Calculated properties

[r2SCAN] Ti6Ir7Ga16 (#225): formation energy = -0.55 eV per atom